| compound | space group | case | theory | calculated minimum vertical band gap [eV] |
|---|---|---|---|---|
| GaIn5P6 | P-4m2, #115 | - | SCAN | 1.004 |
| TaScO4 | Cmc21, #36 | - | SCAN | 3.825 |
| ordered Ge0.375Si0.625 | P3m1, #156 | - | HSE06 | 1.263 |
| K2O6BrCl | R3m, #160 | - | PBEsol | 4.318 |
| HfSSe | P3m1, #156 | - | GW (G0W0@PBE) | 2.476 |
| LaScAl2O6 | P21/c | - | PBE | 3.855 |
| AlYLu2O6 | I4/m, #87 | - | revPBE | 3.141 |
| In2GaAlP4 | I-4 | -2% biaxial strain in the (100) plane | PBE0@PBE | 2.778 |